Compound & Space group & System & Functional & Remark & Work function [eV] \\
\hline
ScMoB$_2$ & Amm2 & (010)-oriented surface, 6.5 Å thin film & HSE06 hybrid DFT & - & 3.58 \\
PdAuSnSb & - & film with its surfaces parallel to the (11$\bar{2}$0) planes, roughly 8 angstroms thick & r2SCAN meta-GGA & - & 4.68 \\
RuBiAs & P2$_1$/c & (010)-oriented surface, 12.9 Å thin film & SG4 & - & 4.33 \\
Y$_3$ScAl$_4$ & P4/mmm & (110)-oriented surface, 12.4 Å thin film & HSE06 hybrid DFT & - & 3.55 \\
SrMg$_2$Pt & Cmcm & (001)-oriented surface, 8.1 Å thin film & v2-sregTM & - & 3.26 \\
TiPdNiSn & F$\bar{4}$3m & (110)-oriented surface, 4.4 Å thin film & r2SCAN+rVV10 & - & 4.53 \\
V$_5$Pd & C2/m & (100)-oriented surface, 13.3 Å thin film & r2SCAN+SOC & - & 3.98 \\
ZrPtSi & P6$_3$mc & (10$\bar{1}$0)-oriented surface, 7.3 Å thin film & HSE12s & - & 4.91 \\
NbNi2 & I4/mmm & (001) surface, 15.6 Å film & MS1 & - & 5.05 \\
YNi$_2$Zn & Pmma & (001)-oriented surface, 6.5 Å thin film & r2SCAN meta-GGA & - & 3.52 \\
Mg$_2$ScPd & F$\bar{4}$3m & (110)-oriented surface, 9.4 Å thin film & DFT (PBEsol) & - & 3.56 \\
ScHfN$_2$ & P4/mmm & (110)-oriented surface, 9.0 Å thin film & r2SCAN+D3(BJ)+SOC & doubtful & 1.94 \\
LaPt2Ga & P63/mmc & (10-10) surface, 15.2 Å film & vdW-DF-C09 & - & 3.39 \\
CaY$_2$As$_2$ & P4/mbm & (100)-oriented surface, 7.8 Å thin film & DFT (PBEsol) & - & 3.34 \\
ordered TaW0.5Mo0.5P2 & P-6m2, #187 & (11-20)-oriented surface, 8.1 Å thin film & HISS & - & 4.40 \\
ZrPdIn2 & Cmcm & (110) surface, 8.1 Å film & MS1 & - & 3.40 \\
Bi$_2$AsTe & R$\bar{3}$m & (10$\bar{1}$0)-oriented surface, 6.5 Å thin film & r2SCAN meta-GGA & - & 4.41 \\
ZrNi$_2$Si$_2$ & P4/nmm & (100)-oriented surface, 7.6 Å thin film & WC & - & 4.40 \\
Cu2Al5 & - & (101) film, about 8 Å thick, with Ni for the outermost Cu & HSE06 hybrid DFT & - & 4.15 \\
Mo2S3Te & Pmc21 & sheet, 3 layers & DFT-LDA & doubtful & 5.89 \\
monoclinic V$_6$C$_5$ & C2/m & (110)-oriented surface, 12.5 Å thin film & HSE06 hybrid DFT & - & 3.31 \\
InSbSe$_3$ & - & Ti$_{\mathrm{In}}$ in a sheet, 1/4 substitution & r2SCAN meta-GGA & doubtful & 5.07 \\
Y8FeGa2 & C2/m & (110) surface, 14.3 Å film & r2SCAN meta-GGA & - & 3.13 \\
NbRuCo & - & (11-20) film, about 8 Å thick, with Cu for the outermost Co & HSE06 hybrid DFT & - & 4.98 \\